{"formula": "Ag5Al2F12", "sg": "No. 12", "xc": "r2SCAN", "largest sphere-integrated spin magnetic moment [μB]": 0.46}
{"formula": "Cs3Sn2I9", "sg": "P-3m1", "xc": "r2SCAN+rVV10", "density of states at the Fermi level [per eV per atom]": 0.060}